Simulation summary

chalcopyrite BeSnAs2 (I-42d), temperature: 300 by r2SCAN → κL along the highest-κ direction at 300 K (r2SCAN, BTE) 26.68 W/(m·K), isotropic average of the lattice thermal conductivity tensor at 300 K without isotopic disorder (phonon Boltzmann equation, r2SCAN meta-GGA) 27.61 W/(m·K), four-phonon contribution to the total scattering rate of heat-carrying phonons at 300 K (BTE, r2SCAN) 7.5 %, phonon mean free path at 50% cumulative lattice thermal conductivity at 300 K (BTE, r2SCAN) 236.6 nm, aa component of the lattice thermal conductivity tensor at 300 K (BTE with r2SCAN force constants) 26.68 W/(m·K), κ_lat,b (300 K, BTE, r2SCAN) 26.68 W/(m·K)
defect chalcopyrite HgGa2S4 (I-4) by r²SCAN+rVV10 → formation enthalpy -0.68 eV atom⁻¹
TiSn3O5 (P4mm) by r2SCAN → modulus of rigidity 35 GPa, Young's modulus 86 GPa
TiWC2 (R-3m) by r2SCAN → K0 324 GPa
Yb2OsH6 (Fm-3m) by r2SCAN → V/N 10.2 Å³/atom
MgTe (R-3m), temperature: 900, bands: hse06, carriers: electrons, doping: 19 by AMSET without the carriers' screening of phonons (r²SCAN's bands fitted to HSE06's, with spin-orbit coupling) → n-type carrier mobility at 900 K computed with AMSET 12 cm²/(V s), μe (AMSET, 900 K, second-best axis) 18 cm²/(V s), ratio of POP to total scattering rate for electrons in the pristine crystal at T = 900 K 98 %, polar optical phonon scattering rate of electrons in the pure crystal at 900 K 265.0 per ps, AMSET carrier mobility at an n-type doping level of 10¹⁹ cm⁻³ and T = 900 K 12 cm²/(V s), AMSET n-type conductivity at 900 K for n = 10¹⁹ cm⁻³ 19 S/cm
Sr2CdSb2 (Cmc21), (021) surface by r²SCAN+rVV10 (remark: may be polar) → surface energy 0.74 J m-2
CoAlO3 (R-3), temperature: 300 by Boltzmann equation in the hybrid HSE06 → direction-averaged lattice thermal conductivity κ_lat at 300 K from the HSE06 phonon BTE 44.12 W/(m·K), HSE06 lattice thermal conductivity along the least conductive direction at 300 K 42.9 W/(m·K), lattice thermal conductivity anisotropy ratio κ_max/κ_min at 300 K (BTE, HSE06) 1.04, average phonon linewidth-to-frequency ratio at 300 K from the Boltzmann transport equation with HSE06 0.48 %, relative coherence contribution to the lattice thermal conductivity at 300 K (BTE, HSE06) 0.53 %
In5SnTe6 (P-3m1) by r2SCAN → rms Fermi velocity 6.29 10⁵ m/s, intraband plasma frequency for a-axis polarisation 3.86 eV, ωp (E ∥ b) 3.86 eV, plasma frequency for light polarized along c 4.23 eV
Y2AgInTe4 (R3m) by r²SCAN+rVV10 → modulus of rigidity 15 GPa, Young's modulus 39 GPa
SrCu9Au4 (P-31m) by r2SCAN → K0 87 GPa
Ta2CN (P63/mmc) by r2SCAN → modulus of rigidity 206 GPa, Young's modulus 514 GPa
ScAl2V8(BO3)11 (R32), temperature: 300 by Boltzmann equation in r²SCAN (remark: without scattering by spins) → BTE-calculated mean phonon thermal conductivity κph at 300 K using the r²SCAN functional 17.07 W/(m·K)
Si3PON5 (P1) by HSE06 → calculated energy band gap 6.02 eV
NaCa3Gd4Ti3Ta4NbO28 (P2/m) by r2SCAN → signed distance to the hull of all other phases (positive above) 17 meV per atom
LiLu2O2(BO3) (Pbam) by HSE06 → magnetic moment per atom 0.00 μB/atom